{"compound": "Zr2Al3", "space_group": "Fdd2", "system": "-1% biaxial strain in the (001) plane", "method": "r2SCAN meta-GGA", "DOS near EF (about ±0.2 eV) [states/eV per atom]": 0.510, "E_strain [meV atom⁻¹]": 2.889, "mean biaxial stress (tension positive) [GPa]": -2.561}
{"compound": "Au₄AgCuAl₂", "space_group": "R-3m, #166", "system": "sheared by +2.25% between the [11-20] and [1-100] axes", "method": "DFT (PBEsol)", "DOS near EF (about ±0.2 eV) [states/eV per atom]": 0.258, "E_strain [meV atom⁻¹]": 1.089, "shear component of the stress tensor [GPa]": 1.008}
{"compound": "InGa2Al3As6", "space_group": "R3", "method": "r2SCAN meta-GGA", "theoretical minimum direct band gap [eV]": 1.248}
{"compound": "ZrGe₃O₈", "space_group": "C2/m, #12", "method": "r2SCAN meta-GGA", "theoretical bandgap [eV]": 2.66}
{"compound": "V2Se3SH2", "space_group": "Cm", "method": "PET-OMAD-S+D3(BJ) (machine-learned potential)", "G_VRH [GPa]": 45.73, "Young's modulus (Voigt–Reuss–Hill average) [GPa]": 114.1, "Γ-point frequency of the computational cell's topmost phonon branch [1/cm]": 1348, "energy relative to the ordered Pm structure [meV atom⁻¹]": 0.754, "Poisson's ratio (Voigt–Reuss–Hill average)": 0.248}
{"compound": "MnIn₂AlO₆", "space_group": "R3, #146", "method": "CHGNet 0.3.0 (machine-learned potential)", "remark": "without LO-TO splitting", "highest optical phonon frequency at Γ [1/cm]": 615}
{"compound": "AlIn₂Se₃", "space_group": "P1, #1", "system": "[010] axis strained uniaxially by +1.2%", "method": "HSE06+D3", "mean atomic volume [Å3/atom]": 28.6}
{"compound": "Li₄HF₃", "space_group": "Pm-3m, #221", "system": "[111] axis strained uniaxially by +0.75%", "method": "DFT-LDA", "remark": "doubtful", "average electron effective mass [m0]": 1.31}
{"compound": "Mg₅RhAg", "space_group": "P4/mmm, #123", "method": "PET-OMAD-S (machine-learned potential)", "bulk elastic modulus [GPa]": 56}
{"compound": "AuCl3", "space_group": "P21/c", "system": "-1.5% uniaxial strain along [100]", "method": "DFT-LDA", "theoretical minimum direct band gap [eV]": 1.226}
{"compound": "YSc₂SiC", "space_group": "P4/mmm, #123", "method": "DFT (PBEsol)", "lowest ω_opt(Γ) (< 0 if imaginary) [1/cm]": 84.39}
{"compound": "Cs₂ThI₆", "space_group": "Fm-3m, #225", "method": "PBEsol+SOC", "average electron effective mass [m0]": 1.04}
{"compound": "V₂TaIr₉", "space_group": "P4/mmm, #123", "method": "HSEsol", "DOS near EF (about ±0.4 eV) [states/eV per atom]": 0.322}
{"compound": "AlGa3Sn4S4", "space_group": "Pm", "system": "at 4.5 GPa", "method": "r2SCAN+rVV10", "remark": "doubtful: the cells may differ in a second way, such as a distortion that only some of them made, so their differences needn't come from the stated change", "DOS near EF (about ±0.4 eV) [states/eV per atom]": 0.245}
{"compound": "Ge₂H₂Cl₄", "space_group": "P2₁/c, #14", "method": "HSE06 hybrid DFT", "remark": "doubtful", "hole eff. mass (directional harmonic avg.) [m0]": 2.570}
{"compound": "CuBSSe", "space_group": "Cc", "system": "at 16 GPa", "method": "HSE06 hybrid DFT", "first-shell Se bond distance (max.) [Å]": 2.008, "change in cell volume [%]": -11.05}